{"formula": "α-Al2O3", "case": "tungsten substituting for aluminum, uncharged, 3 unpaired e⁻", "xc": "GGA-PBEsol", "W–O distance to the 3 nearest O neighbors [Å]": 2.04, "W–O stretching force constant for the 3 nearest O neighbors [eV/Å²]": 14.2, "W–O distance (4th to 6th nearest O atoms) [Å]": 2.08, "k_stretch(W–O) for the 4th–6th nearest O [eV/Å²]": 10.7}